rev-vdW-DF2//r2SCAN+rVV10 run on initially bare Ge(100), with buckled dimers (p(2×2)), after adsorbing 6.3 H per nm², reaction H(g) → H(surface), 1.28 nm² cell (remark: r2SCAN+rVV10 missed its lab check on metals) finished: mean reaction energy (from zero up to this coverage) = -2.87 eV
r2SCAN+rVV10 run on SiOCH, modeled as methylated amorphous SiO2 with 2.8 Si-CH3 and 1.4 OH per nm², phenylphosphonic acid adsorbed, 1.45 nm² cell (remark: not checked against measurements; one patch of a glass that a learned potential made; the slab may have a lower form) finished: molecular adsorption energy (negative if bound) = -1.43 eV
r²SCAN run on bcc Ta Σ33(118)[1-10] STGB (remark: not checked against measurements) finished: work of separation = 4.47 J/m²
PBE0-D3(BJ)//ωB97X-D3(BJ) run on the gas-phase dissociative electron attachment e⁻ + NbCl4(SMe) → NbCl3(SMe) + Cl⁻ (remark: not checked against measurements) finished: thermochemical threshold energy at 0 K = -0.61 eV
r²SCAN run on amorphous In-Ga-O with In:Ga = 1:5, Ga atom (bonded to 5 O; 3.75 Å from the defect) at interstitial H (charge -1; as a hydroxyl; nearest metals Ga at 2.5 Å, Ga at 2.5 Å, Ga at 2.7 Å, Ga at 3.0 Å and Ga at 3.1 Å) (remark: such values missed their lab check; a learned potential made the glass; metals trap two of the electrons, and in HSE06 such forms are almost never as stable as charge +1; includes a lasting rearrangement of the glass) finished: quadrupole coupling C_Q of ⁷¹Ga = -8.3 MHz, field-gradient asymmetry η = 0.21
r2SCAN+rVV10 on rescaled r2SCAN geometries run on Ru2Al3 [I4/mmm], N trapped at a vacancy of Ru (remark: not checked against measurements) finished: log10 of the vacancies per host atom needed to trap half of the N (100 °C) = -15.5, log10 of the vacancies per host atom needed to trap half of the N (400 °C) = -8.8, log10 of the vacancies per host atom needed to trap half of the N (800 °C) = -5.7
PBE0-D3(BJ)//ωB97X-D3(BJ) run on gaseous ZrF4(NHMe2), name: (dimethylamine)tetrafluorozirconium (remark: not checked against measurements) finished: vertical ionization energy = 10.96 eV, adiabatic ionization energy (the cation is in loosely held pieces) = 8.68 eV
scalar-relativistic r2SCAN run on isolated neutral Co–Pd atom pair, lowest electronic state found, classical scattering by the repulsive part of the potential, Co striking Pd at rest, by laboratory energy (remark: not checked against measurements) finished: nuclear stopping cross section (at 155 eV) = 277 eV Å², nuclear stopping cross section (at 466 eV) = 527 eV Å², nuclear stopping cross section (at 1554 eV) = 988 eV Å², nuclear stopping cross section (at 4661 eV) = 1620 eV Å²
HSE06-D3//r2SCAN+rVV10 run on CH2F2 adsorbate on a hydroxylated α-Al2O3(0001) surface with a bridging OH coverage of 15.3 per nm², coverage 0.73 per nm², intact (remark: not checked against measurements) finished: adsorption energy (negative if bound) = -0.33 eV
DLPNO-CCSD(T)/CBS//B3LYP-D4 plus ωB97M-V/SMD solvation with no outer waters run on the aqueous equilibrium [HfF(H2O)7]³⁺ + F⁻ ⇌ [HfF2(H2O)6]²⁺ + H2O (remark: the same calculation in ωB97M-V/SMD missed its lab check; the method's mean absolute error on like measurements is 9.5 log units) finished: log10 of the binding constant at 25 °C = 29.5
r²SCAN run on 4H-SiC [P63mc], interstitial Pt, net spin 1 μB at charge +1 and 0 μB at charge 0 (remark: such values missed their lab check) finished: emission width at 0 K (electron capture at charge +1) = 0.39 eV
r²SCAN run on HfZrO4 [Pc], substitutional Cu on the Hf site, net spin 2 μB at charge -1 and 1 μB at charge -2 (remark: the host also self-traps holes; from an extrapolated curve; such barriers missed their lab check, and real ones can be far lower) finished: classical capture barrier from the configuration-coordinate curves (hole capture at charge -2) = 0.07 eV
ωB97X-D3(BJ) run on gaseous Si(OMe)3(O2CH)⁺, doublet, cation of: (formato)trimethoxysilane finished: shortest Si-O distance (center to ligand) = 1.580 Å, longest Si-O distance (center to ligand) = 2.842 Å, smallest O-Si-O angle = 47 degrees, largest O-Si-O angle = 138 degrees
r2SCAN + T-matrix and Boltzmann transport run on diamond cubic Si [Fd-3m], interstitial Fe, neutral, 2 unpaired electrons, 1e20 defects/cm³ (remark: this method missed its lab check; leaves out scattering by the defect's spin or reorientation) finished: lattice thermal conductivity at 200 K = 138 W/(m K), lattice thermal conductivity at 400 K = 70.3 W/(m K), lattice thermal conductivity at 600 K = 48.3 W/(m K)
PBE0-D3(BJ) run on gas-phase reaction SnCl2(OiPr)2 → SnCl(OiPr)2 + Cl finished: bond dissociation enthalpy at 298 K = 355.8 kJ/mol, reaction entropy at 298 K and 1 bar = 156 J/(mol K)
RPBE//rev-vdW-DF2 run on reaction Ir(EtCp)(cod)(g) + 9/4 (CH3)3CNH2(g) → Ir(s) + 87/8 C2H4(g) + 9/4 HCN(g), cod: 1,5-cyclooctadiene (remark: this method missed its lab check, putting depositions too far uphill) finished: electronic reaction energy = 8.41 eV, reaction free energy with each gas at 1 bar (200 °C) = -0.69 eV, reaction free energy with each gas at 1 bar (300 °C) = -2.37 eV, reaction free energy with each gas at 1 bar (400 °C) = -4.04 eV
r²SCAN run on interstitial O at the Σ5 (210)[001] symmetric tilt grain boundary in fcc Cu, one O atom per 0.14 nm² of boundary, pulled along its normal at 0 K with the lateral lattice held, 30-site bicrystal 3.6 Å across at its narrowest with boundaries 12 Å apart (remark: a rearranged structure's, as it gave way in part first, so it may depend much on the loading steps) finished: mean lateral stress (at the highest normal stress, tension positive) = 7.4 GPa, shear stress on the boundary plane (at the highest normal stress) = 0.0 GPa
r2SCAN-D4//ωB97X-D3(BJ) run on gas-phase negative ion formation via e⁻ + RhOF2 → RhF2⁻ + O (remark: not checked against measurements) finished: thermochemical threshold energy at 0 K = 1.24 eV
LAK on r2SCAN geometries run on amorphous In-Ga-Zn-O (In:Ga:Zn = 3:1:2), In atom (neighbours O at 2.04, 2.10, 2.12 and 2.23 Å; H at 1.77 Å; nearest metal Zn at 2.99 Å; 1.77 Å from the defect) at an O vacancy holding one H (charge +1; as H on metal; the missing O was bonded to 4 In; nearest metals In at 2.0 Å, In at 2.3 Å, In at 2.4 Å, In at 2.4 Å and In at 3.4 Å) (remark: such values missed their lab check, which had only other elements; a learned potential made the glass; the structure isn't a minimum in HSE06; includes a lasting rearrangement of the glass) finished: quadrupole coupling C_Q of ¹¹⁵In = -250 MHz, field-gradient asymmetry η = 0.70
DD-r2SCAN run on HfO2 [Pca21], substitutional Ti on the Hf site, net spin 2 μB at charge +2 and 1 μB at charge +1 (remark: the same atoms are lower as another defect) finished: mass-weighted displacement ΔQ between the charge states (+2/+1) = 3.60 amu^½ Å, largest displacement of an atom between the charge states (+2/+1) = 0.19 Å
rev-vdW-DF2 run on cyclo[C(CH2CH3)CH2CH2CH2CH2CH2] adsorbed on Ru(10-15) finished: shortest bond from adsorbate C to surface Ru = 2.13 Å, shortest bond from adsorbate H to surface Ru = 1.88 Å, longest C-C bond length within the adsorbate = 1.53 Å, C-H bond length within the adsorbate = 1.19 Å
scalar-relativistic r2SCAN run on isolated neutral As–Mo atom pair, lowest electronic state found, classical scattering by the repulsive part of the potential, As striking Mo at rest, by laboratory energy (remark: not checked against measurements) finished: nuclear stopping cross section (at 178 eV) = 395 eV Å², nuclear stopping cross section (at 534 eV) = 736 eV Å², nuclear stopping cross section (at 1781 eV) = 1310 eV Å², nuclear stopping cross section (at 5343 eV) = 2110 eV Å²
HISS run on F on O's site in amorphous In-Ga-Zn oxide (In:Ga:Zn = 1:4:1), at an O site originally bonded to Ga at 1.83 Å, Ga at 1.87 Å, In at 2.25 Å (remark: a learned potential made the glass; not checked against measurements; one site in one model) finished: transition level below conduction band (+1/-1) = -0.32 eV
RPBE on rescaled r2SCAN geometries run on WSi2 [I4/mmm], free-standing 0.78 nm thick (001) film, 6 atomic layers, both faces Si-terminated and cut 1.29 Å above the next W layer (remark: not checked against measurements) finished: excess energy over the bulk crystal (0 K) = 0.501 eV/atom, excess energy per nominal surface area (0 K) = 2.29 J/m²
ωB97M-V/SMD//B3LYP-D4 with no outer waters run on aqueous conversion of [TiOCl(H2O)4]⁺ (distorted octahedral, singlet) to [TiOCl(H2O)3]⁺ (trigonal bipyramidal, singlet), balanced by liquid water (remark: not checked against measurements) finished: standard Gibbs energy change at 25 °C = 16.5 kJ/mol
r²SCAN run on amorphous In-Ga-Zn-O (In:Ga:Zn = 1:1:2), O atom (neighbours Ga at 1.81 Å (which has 4 O), Zn at 1.95 Å (4 O), In at 2.06 Å (4 O); 2.77 Å from the defect) at an O vacancy holding one H (charge 0; as H on metal; the missing O was bonded to 2 Ga and 1 Zn; nearest metals In at 1.9 Å, Zn at 2.2 Å, Ga at 2.7 Å, In at 3.0 Å and Ga at 3.1 Å) (remark: not checked against measurements; a learned potential made the glass; it may ionize in a larger cell; this form is never the stable one in HSE06) finished: isotropic ¹⁷O hyperfine coupling = -68.1 MHz, principal ¹⁷O hyperfine value (smallest in size) = -54.3 MHz, principal ¹⁷O hyperfine value (middle in size) = -54.5 MHz, principal ¹⁷O hyperfine value (largest in size) = -95.5 MHz
PBEsol ΔSCF on r2SCAN+rVV10 geometries run on bare C54-TiSi2(001), C atom (bonded to H and 3 F) of intact adsorbed CHF3, coverage 0.64 per nm² (remark: its lab check passed, but had no case like this; the thin slab distorts; the surface is metastable, as it has a lower form) finished: core-level C 1s binding energy (from the Fermi level, calibrated to one measured line) = 292.29 eV
r2SCAN+rVV10 run on amorphous MoO3 with 4.1 OH/nm² (model of the native oxide on Mo), MoCl5 adsorbed on a full inhibitor layer of butanethiol (bound by BuSH + OH* → C4H9S* + H2O; 4.1 per nm²), less one molecule per cell,, 1.46 nm² cell (remark: not checked against measurements; one patch of a glass that a learned potential made) finished: molecular adsorption energy (negative if bound) = -0.87 eV
r2SCAN+rVV10 run on P42/nmc tetragonal Hf0.5Zr0.5O2, Gd on 6.25% of cation sites, compensating O vacancies on 1.56% of O sites, clamped to the polar phase's (111) plane at -3% biaxial strain, in its own lowest orientation, one quasi-random Hf15Zr15Gd2O63 cell (remark: the tetragonal cell is distorted, and is tetragonal only on average) finished: effective coordination number of O = 3.3, mean bond length of O = 2.140 Å
r2SCAN on r2SCAN+rVV10 geometries run on bare Mo(110), surface Mo atom (bonded to 10 Mo, and to 2 C of the adsorbate; level with the adsorbate-free surface's top heavy atom) beside intact adsorbed W(CO)6, coverage 0.89 per nm² (remark: partly dissociated, with a bond stretched by over 18%) finished: Bader charge of Mo (ground state) = 0.33 e, Bader charge of Mo (with the core hole, counting its charge) = -0.14 e
rev-vdW-DF2 run on AlH(Me-amd) on Rh(111), Me-amd: N,N'-dimethylacetamidinate finished: net Bader charge on the adsorbate = 1.09 e, work function change on adsorption (one adsorbate per 1.01 nm²) = -1.58 eV, highest harmonic wavenumber of the adsorbate = 3052 cm-1
vdW-DF2 run on H2 adsorbed on TiN(111) terminated by a NH monolayer that continues the N sublattice, coverage 1.08 per nm², intact (remark: not checked against measurements; an idealized termination) finished: adsorption energy (negative if bound) = -0.07 eV